Within ωB97M-V//ωB97X-D3(BJ), the gas-phase dissociative electron attachment e⁻ + Ni(CNMe) → Ni + CNMe⁻ (as loosely held pieces) (CNMe: methyl isocyanide) (remark: not checked against measurements; unsure, as CCSD(T) disagrees; the double hybrid and the other functionals disagree) is found to have a thermochemical reaction threshold ΔE(0 K) of 1.46 eV.
Within ωB97X-D3(BJ), gaseous SnMe3(OSiH3)⁺ (doublet, cation of: trimethyl(siloxo)tin) is found to have a net atomic charge of tin in the Hirshfeld scheme of 0.76 e, a least positive Hirshfeld (stockholder) charge on one coordinated methyl group of 0.06 e, a most positive net charge on a single CH3 ligand from Hirshfeld population analysis of 0.28 e, a Hirshfeld charge on the siloxo ligand of -0.17 e, a Hirshfeld spin on Sn of 0.14 and a lowest Hirshfeld spin population among the CH3 ligands of 0.04.
The reaction P-O + NH3 → P-NH2 + H-O of one molecule with one P-O bond in borophosphosilicate glass with three B and two P to 14 Si (modelled as Si28B6P4O75) (at one 1.58 Å bond picked for a low transition state and for a low product, with the attacked P bonded to 4 O, and the leaving O to 1 P and 1 Si at an angle of 122° to the bond) was studied in transition-state theory on r2SCAN+rVV10 (remark: not checked against measurements; the glass is a bond-switching model; other bonds change too; no tunnelling or back reaction), where its log10 of the number of reactions per bond per second at 400 °C when equilibrated with the gas at 1 bar equals -3.2 and its log10 of the number of reactions per bond per second at 900 °C when equilibrated with the gas at 1 bar equals 0.3.
Within transition-state theory on rev-vdW-DF2//r2SCAN+rVV10, the reaction O-H* + SiPh(OMe)3 → O-SiPh(OMe)2* + MeOH (SiPh(OMe)3 = trimethoxy(phenyl)silane) on amorphous HfO$_2$ film surface with an areal OH density of 6.7/nm² (1.19 nm² cell, gas at 10 Pa) (remark: this method missed its lab check on sticking probabilities; includes a surface proton's move; one patch of a glass that a learned potential made; the saddle covers only part of the step) is found to have an Arrhenius E$_a$ of the reaction from the adsorbed state at 250 °C of 0.63 eV and a lg(k/s⁻¹) for the reaction starting from the adsorbed state, 250 °C of 7.0.
Within scalar-relativistic PBE0, an isolated neutral Fe–Rh atom pair (lowest electronic state found, relative to the separate atoms) (remark: not checked against measurements) is found to have an interaction energy at a separation of 2 Å of -1.618 eV.
rutile TiO2 with 2 Ga for Ti and 1 O vacancy in 8 formula units (lowest arrangement found, (001) film at -2% biaxial strain, space group Cm, the ideal rutile cell's axes a ≤ b) was studied in LDA (remark: the same calculation in PBEsol on the r2SCAN+rVV10 structure missed its lab check), where its high-frequency dielectric constant along a equals 6.28, its high-frequency dielectric constant along b equals 6.28 and its high-frequency relative permittivity parallel to the c axis equals 7.05.
Within PBEsol on HSE06 geometries, a Mn substitutional (MnSi) in Si (elemental silicon) (charge -1, spin 2, about Cs symmetry, nucleus: Si with 3 Si at 2.33 to 2.36 Å and 1 Mn at 2.47 Å, 2.47 Å from the atom with the most spin) (remark: may be spin-contaminated; the isotropic part lacks core polarization) is found to have a ²⁹Si a$_{iso}$ of 27.2 MHz and a b(²⁹Si) (A∥ = a + 2b) of 2.72 MHz.
Within r²SCAN, the Σ5 (001) twist grain boundary in CsCl-type NiAl is found to have a site-to-nucleus distance of the largest interstitial site of 1.88 Å.
Within rev-vdW-DF2, NH$_2$(ads) on Ru(0001) is found to have a q$_{Bader}$(ads) of -0.33 e, a ΔΦ (after minus before adsorption) at one adsorbate per 1.02 nm² of -0.45 eV and a harmonic ν$_{max}$ of the adsorbate of 3406 cm^-1.
Ag_Al in Al$_3$Sc(111) (top surface layer, Al/Sc-terminated) was studied in rev-vdW-DF2 (remark: this method missed its lab check on pure metals), where its energy to replace one aluminum atom with silver using the elemental solids as reservoirs equals 0.45 eV and its segregation energy relative to the equivalent site 4.9 Å below the surface (negative if this site is favored) equals 0.16 eV.
Zn-doped monoclinic Hf$_{0.5}$Zr$_{0.5}$O$_2$ (P21/c) with Zn on 3.12% of cation sites and charge-compensating vacancies on 1.56% of O sites (clamped to the polar phase's (111) plane at 0% biaxial strain, in its own lowest orientation, one quasi-random Zr16Hf15ZnO63 cell) was studied in r²SCAN (remark: not checked against measurements; the monoclinic phase is strongly distorted), where its shortest axis of the pseudocubic unit cell equals 5.081 Å, its intermediate pseudo-cubic cell parameter equals 5.188 Å and its maximum pseudocubic lattice parameter equals 5.411 Å.
Within HSE06 on r2SCAN+rVV10 geometries, Ca/O co-substituted wurtzite Al$_{0.67}$Sc$_{0.33}$N (8.33% of cation sites Ca, 8.33% of anion sites O) (stress-free, one quasi-random Al28Sc16Ca4N44O4 cell, lowest unconstrained path found for polarization reversal in 48 formula units) is found to have a calculated E$_{gap}$ (at the transition state) of 3.38 eV.
Within PBEsol ΔSCF on r2SCAN+rVV10 geometries, a C atom (in C6H19AlN3; bonded to 3 H and N; C-N 1.44 Å; one of 4 alike) of reacted Al(NMe2)3 (turned into C6H19AlN3 (with H from the slab, on O)) on α-cristobalite SiO2(101) with 4.9 single silanols per nm² (coverage 0.61 per nm²) (remark: its lab check passed, but had no case like this; other products may be lower) is found to have a C 1s binding energy (referenced to the vacuum level of the adsorbate-free surface, calibrated to one measured line) of 291.14 eV.
NaZnSb (sodium zinc antimonide) (space group P4/nmm) (r2SCAN structure) was studied in r2SCAN + SOC (remark: its Fermi surface is small, so slight doping could change this greatly; it has a gap, or nearly one, in some functional, so may be no metal), where its v$_F$ (Fermi-surface average) equals 4.75 ×10⁵ m/s.
Within transition-state theory on rev-vdW-DF2//r2SCAN+rVV10, the reaction SiMe3(NMe2) → SiC5H15N(H)* (in which the surface's O-H bond parts, with what it took from the surface in brackets; SiMe3(NMe2) = (dimethylamino)trimethylsilane) on amorphous Ta$_2$O$_5$ film surface with an areal OH density of 4.7/nm² (1.27 nm² cell, gas at 10 Pa) (remark: this method missed its lab check on sticking probabilities; no saddle was found; one patch of a glass that a learned potential made; the product can fall back, so it assumes a further step that takes 1 s; the slab has a lower form) is found to have a log10 of the net rate per site in s⁻¹ at 150 °C, ignoring competing reactions of -0.2, a log10 of the net rate per site in s⁻¹ at 250 °C, ignoring competing reactions of -2.9, a log10 of the net rate per site in s⁻¹ at 350 °C, ignoring competing reactions of -4.7 and a log10 of the net rate per site in s⁻¹ at 450 °C, ignoring competing reactions of -6.0.
A substitutional Hf impurity at the C site (HfC) in 3C-carborundum (space group F-43m) (in the growth that favours it most, with chemical potentials relative to the elements of -1.65 eV for Hf and -0.52 eV for C) was studied in r2SCAN with HSE06 band edges (remark: not converged with the cell's size; the defect may not keep this charge in a larger cell; not checked against measurements), where its formation energy in the -1 charge state with the Fermi level at the valence band maximum equals 13.55 eV.
Within r²SCAN, an O atom (bonded to 2 In and 1 Ga; 3.72 Å from the defect) at interstitial H (charge -1; as a hydroxyl; nearest metals Zn at 2.3 Å, Zn at 2.4 Å, In at 2.5 Å, Ga at 2.6 Å and Ga at 2.8 Å) in amorphous In-Ga-Zn-O (In:Ga:Zn = 1:1:2) (remark: such values missed their lab check; a learned potential made the glass; it may ionize in a larger cell; metals trap two of the electrons, and in HSE06 such forms are almost never as stable as charge +1) is found to have a ¹⁷O quadrupolar coupling constant C_Q of 5.22 MHz and an asymmetry parameter η of the electric field gradient tensor of 0.16.
A Hf atom (bonded to 4 Cl, and to 3 N of the surface) of intact adsorbed HfCl4 on AlN(0001) with NH$_2$ (θ = 3/4) and NH$_3$ (θ = 1/4) coadsorbed on separate top-layer Al atoms (coverage 1.00 per nm²) was studied in r2SCAN ΔSCF on r2SCAN+rVV10 geometries (remark: its lab check passed, but had no case like this; the slab has an unscreened polarization field; the slab's own field lowers the top's lines by roughly 0.55 eV against the substrate's; its calibration, in a metal, may not carry over; less sure for a transition metal in a compound), where its Hf 4f7/2 binding energy (referenced to the vacuum level of the adsorbate-free surface, calibrated to one measured line) equals 20.42 eV.
Within ωB97M-V//r2SCAN+rVV10, gaseous Ga(C2H5)3 (remark: only r2SCAN+rVV10 has a lab check's verdict) is found to have an E$_{dim}$ per dimer (negative = bound) of -0.35 eV.
the gas-phase reaction AlH3 + H2S → AlH2(SH) + H2 was studied in ωB97M-V//PBE0-D3(BJ) (remark: not checked against measurements; the barrier from the reactants' complex may be much higher), where its H$_{TS}$ − ΣH(separated reactants) at 298 K, one step equals 3.4 kJ mol⁻¹, its single-step activation free energy from separated reactants at 298 K and 1 bar equals 42 kJ mol⁻¹, its single-step activation free energy from separated reactants at 500 K and 1 bar equals 68 kJ mol⁻¹ and its single-step activation free energy from separated reactants at 700 K and 1 bar equals 94 kJ mol⁻¹.
perovskite LaAlO3 ((001) film at +2% biaxial strain, space group Imma, pseudocubic axes a ≤ b, single domain at 0 K and fixed strain) was studied in GGA-PBEsol (remark: not checked against measurements), where its average static permittivity ⟨ε$_s$⟩ equals 30.1, its total (electronic + ionic) out-of-plane dielectric constant equals 24.7, its static dielectric tensor component ε$_{aa}$ equals 32.8, its zero-frequency dielectric constant for E ∥ b equals 32.8 and its static dielectric tensor component ε$_{cc}$ equals 24.7.
Within harmonic transition-state theory on rev-vdW-DF2, CH$_3$CH(CH$_3$)NCH$_2$* → CH$_3$CH(CH$_3$)NCH* + H* on Al/Co-terminated CoAl(110) (remark: this method missed its lab check on barriers) is found to have a common logarithm of the rate constant of the back reaction in s⁻¹ per site, at 300 °C and unit coverages of 6.9 and a log₁₀ of the surface reaction probability per collision from the gas phase at 300 °C of 0.0.
Within HSE06-D3//r2SCAN+rVV10, AsH$_3$ on Si$_{0.5}$Ge$_{0.5}$(100) whose Si–Ge dimers carry OH on Si and H on Ge, alternating sides along the row (coverage 0.82 per nm², intact) (remark: not checked against measurements; one random arrangement of the alloy) is found to have an adsorption energy, negative when adsorption is favourable of -0.36 eV.
A substitutional Au impurity at the Si site (AuSi) in beta-trisilicon tetranitride (net spin 1 μB at charge 0 and 0 μB at charge -1) was studied in DD-r2SCAN (remark: the spin is unsure; such barriers missed their lab check, and real ones can be far lower), where its hole capture barrier from Marcus theory (initial charge state -1) equals 0.50 eV.
the reaction MoO2Cl2* → MoOCl2* + O* on Mo(110) precovered with 6.2 O per nm² (1.12 nm² cell) was studied in harmonic transition-state theory on r2SCAN+rVV10//rev-vdW-DF2 (remark: the same calculation in rev-vdW-DF2 missed its lab check on clean surfaces' barriers; the layer rearranges into a higher form than its reference, and a lower one may exist; an adsorbed state may be short-lived), where its common logarithm of the rate constant of the back reaction in s⁻¹ per site, at 300 °C and unit coverages equals 7.1.
The Sn vacancy (VSn) in rutile stannic oxide (space group P4$_2$/mnm) (charge -3, spin 1/2, about C1 symmetry, nucleus: Sn with 6 O at 1.96 to 2.11 Å, 3.84 Å from the atom with the most spin) was studied in DD-PBE0 on HSE06 geometries (remark: the isotropic part lacks core polarization), where its a$_{iso}$(¹¹⁹Sn) equals 12.3 MHz and its anisotropic part (A∥ − a)/2 of the ¹¹⁹Sn hyperfine interaction equals -0.50 MHz.
Within RPBE//rev-vdW-DF2, the reaction SiH2N(C(CH3)(NCH(CH3)2))(CH(CH3)2)* → SiHN(C(CH3)(NCH(CH3)2))(CH(CH3)2)* + H* on Ni/Si-terminated NiSi(010) (axes b < a < c) (remark: not checked against measurements) is found to have a ΔE of reaction with adsorbates at infinite separation of -0.03 eV.
Within transition-state theory on r2SCAN+rVV10, the reaction Hf(NMe2)4 → C8H23HfN4* + H* (by C-H scission; Hf(NMe2)4 = tetrakis(dimethylamido)hafnium) at a full inhibitor layer of chlorotrimethylsilane (bound by SiMe3Cl → SiC3H9* + Cl*; 2.0 per nm²), less one molecule per cell, on clean W(110) (1.48 nm² cell, gas at 10 Pa) (remark: not checked against measurements; an unconfirmed saddle; the inhibitors move aside, over an unknown barrier; with estimated vibrations) is found to have an Arrhenius E$_a$ of the reaction from the adsorbed state at 250 °C of 0.40 eV, a log₁₀ of the Arrhenius prefactor for the surface reaction starting from the adsorbed state, in s⁻¹, at 250 °C of 13.1, a lg(k/s⁻¹) for the reaction starting from the adsorbed state, 250 °C of 9.3, a log10 of the reverse rate constant in s⁻¹ at 250 °C of 4.8 and a log10 of the reactive sticking coefficient at 250 °C of 0.0.
gaseous SiMe2 was studied in ωB97M-V//PBE0-D3(BJ), where its spin multiplicity 2S+1 of the electronic ground state equals 1.
the fcc Ir(111) / one sheet of h-BN / fcc Ir(111) junction (listed from the bottom up, matched at 13:16:13 surface cells, strained by up to 1.2%, each crystal's close-packed rows turned from the last one's by 14° then 14°, the two leads twinned, taking the sheet's zigzag rows) was studied in vdW-DF-cx (remark: the same calculation in r2SCAN missed its lab check; an idealized interface), where its work of adhesion (between the h-BN and the upper Ir) equals 0.57 J/m².
Within HISS, near-interface oxygen vacancy in a-Al$_2$O$_3$/a-InGaZnO$_4$ (1.5 Å into the amorphous InGaZnO4 from interface 1) (remark: one site in one model; shallow levels aren't counted; a nearby site is lower; a lower state of another sort isn't counted; the carrier is trapped on other atoms nearby; a lower structure may be missing) is found to have a stable charge state at the a-InGaZnO$_4$ VBM of 2 e and a stable charge state with the Fermi level at the conduction band minimum of a-InGaZnO$_4$ of 0.00 e.
A C atom (bonded to H and 2 C, and to Co of the surface) of intact adsorbed hexafluoroacetylacetone (enol) on (111)-oriented CoSi$_2$ with a bare surface ending in the atomic planes Si, Co, Si (coverage 0.91 per nm²) was studied in r2SCAN ΔSCF on r2SCAN+rVV10 geometries (remark: its lab check passed, but had no case like this), where its C 1s binding energy (referenced to the Fermi level, calibrated to one measured line) equals 284.28 eV.